{"formula": "NaMoF6", "sg": "Fm-3m", "xc": "HSE06", "largest atomic spin magnetic moment [Bohr magnetons]": 0.876}
{"formula": "Li2ReBr6", "sg": "P-31m", "case": "sheet, 2-layer", "xc": "HSE06", "remark": "not the ground state", "largest atomic spin magnetic moment [Bohr magnetons]": 2.667}
{"formula": "ilmenite-type NiTiO3", "xc": "mBJ", "remark": "not the ground state", "largest atomic spin magnetic moment [Bohr magnetons]": 1.779, "measured": "ordered moment 2.2 μB (trigonal, for Ni, 4.2 K)"}
{"formula": "HfSnO4", "sg": "P-421m", "case": "Ga substituting for Sn, 1 in 4", "xc": "r2SCAN", "largest atomic spin magnetic moment [Bohr magnetons]": 0.141}
{"formula": "Y2CrMnO6", "sg": "P21/c", "case": "(0 1 0)-oriented surface, 8.5 Å thick", "xc": "r2SCAN+rVV10", "remark": "not the ground state", "largest atomic spin magnetic moment [Bohr magnetons]": 3.370}
{"formula": "HfVF6", "sg": "Fm-3m", "xc": "TM", "largest atomic spin magnetic moment [Bohr magnetons]": 2.648}
{"formula": "MnTe2", "sg": "P-3m1", "case": "sheet, 2-layer", "xc": "HSEsol", "largest atomic spin magnetic moment [Bohr magnetons]": 4.015}
{"formula": "Al4P3As", "sg": "Amm2", "case": "neutral V_P defect (site 1 of 4), cell size N_atoms = 32", "xc": "r2SCAN+D4", "largest atomic spin magnetic moment [Bohr magnetons]": 0.069}
{"formula": "CoNiZnGe", "sg": "F-43m", "case": "(1 1 0)-oriented surface, 6.0 Å thick", "xc": "BEEF-vdW", "largest atomic spin magnetic moment [Bohr magnetons]": 0.001}
{"formula": "antifluorite Mg2Ge", "sg": "Fm-3m", "case": "As_Mg defect, substituted fraction x = 1/32", "xc": "HSE06", "largest atomic spin magnetic moment [Bohr magnetons]": 0.030}
{"formula": "NaMgCuF6", "sg": "P312", "xc": "PBEsol", "largest atomic spin magnetic moment [Bohr magnetons]": 1.120}
{"formula": "FrVTe2", "sg": "C2/c", "case": "(0 0 1)-oriented surface, 8.5 Å thick", "xc": "r2SCAN", "largest atomic spin magnetic moment [Bohr magnetons]": 2.233}
{"formula": "InMnI3", "case": "(110) film, about 8 Å thick (on the ordered crystal's own axes)", "xc": "HSE06", "remark": "not the ground state", "largest atomic spin magnetic moment [Bohr magnetons]": 4.557}
{"formula": "MgLa2MnO6", "sg": "R-3", "xc": "r2SCAN+rVV10", "largest atomic spin magnetic moment [Bohr magnetons]": 2.582}
{"formula": "AgCrTiS4", "sg": "P2/m", "xc": "optPBE-vdW", "largest atomic spin magnetic moment [Bohr magnetons]": 2.732}
{"formula": "K2MnH6", "sg": "Fm-3m", "case": "(1 1 0)-oriented surface, 8.6 Å thick", "xc": "MS0", "largest atomic spin magnetic moment [Bohr magnetons]": 3.004}